{"compound": "Rb2ZnAsH", "space_group": "P21/m, No. 11", "method": "DFT-PBEsol", "lowest optical phonon at the zone centre (negative if imaginary) [cm⁻¹]": 43.44}
{"compound": "intermetallic LaSc2Ga2", "space_group": "I4/mmm, No. 139", "method": "PET-OMAD-S (machine-learned potential)", "lowest optical phonon at the zone centre (negative if imaginary) [cm⁻¹]": 79.20}
{"compound": "SrLaZn2Si2 (strontium lanthanum zinc silicide)", "space_group": "P-3m1, No. 164", "method": "WC", "lowest optical phonon at the zone centre (negative if imaginary) [cm⁻¹]": 100.4}
{"compound": "intermetallic Au3Ag2Zn2", "space_group": "C2/m, No. 12", "method": "DFT-PBEsol", "lowest optical phonon at the zone centre (negative if imaginary) [cm⁻¹]": 44.61}
{"compound": "Pb4SnS2Se3", "space_group": "R-3m, No. 166", "method": "DFT-PBEsol", "lowest optical phonon at the zone centre (negative if imaginary) [cm⁻¹]": 34.00}
{"compound": "intermetallic MoNi2", "space_group": "I4/mmm, No. 139", "method": "MACE-MPA-0 (machine-learned potential)", "lowest optical phonon at the zone centre (negative if imaginary) [cm⁻¹]": 111.9}
{"compound": "intermetallic Y5CuGa4", "space_group": "P4/mmm, No. 123", "method": "PET-OMAD-S (machine-learned potential)", "lowest optical phonon at the zone centre (negative if imaginary) [cm⁻¹]": 49.30}
{"compound": "intermetallic VPtGa", "space_group": "I4mm, No. 107", "method": "DFT-PBEsol", "lowest optical phonon at the zone centre (negative if imaginary) [cm⁻¹]": 116.0}
{"compound": "ordered Cd0.2Zn0.8O", "space_group": "I-4, No. 82", "method": "MACE-MPA-0 (machine-learned potential)", "lowest optical phonon at the zone centre (negative if imaginary) [cm⁻¹]": 99.78}
{"compound": "ThSe2Cl2", "space_group": "C2/m, No. 12", "method": "rVV10", "lowest optical phonon at the zone centre (negative if imaginary) [cm⁻¹]": 36.90}
{"compound": "intermetallic IrRhNi2", "space_group": "I-4m2, No. 119", "method": "DFT-PBEsol", "lowest optical phonon at the zone centre (negative if imaginary) [cm⁻¹]": 169.3}
{"compound": "Y2NO", "space_group": "R-3m, No. 166", "method": "DFT-PBEsol", "lowest optical phonon at the zone centre (negative if imaginary) [cm⁻¹]": 159.2}
{"compound": "intermetallic Rh4Ni", "space_group": "I4/m, No. 87", "method": "PET-OMat-S (machine-learned potential)", "lowest optical phonon at the zone centre (negative if imaginary) [cm⁻¹]": 159.1}
{"compound": "intermetallic RhCoAl2", "space_group": "Fm-3m, No. 225", "method": "SevenNet-l3i5 (machine-learned potential)", "lowest optical phonon at the zone centre (negative if imaginary) [cm⁻¹]": 165.1}
{"compound": "CsZnI3", "space_group": "C2/m", "method": "MACE-MPA-0 (machine-learned potential)", "lowest optical phonon at the zone centre (negative if imaginary) [cm⁻¹]": 14.44}
{"compound": "intermetallic Ta2Mo", "space_group": "P4/nmm, No. 129", "method": "DFT-PBEsol", "lowest optical phonon at the zone centre (negative if imaginary) [cm⁻¹]": 75.11}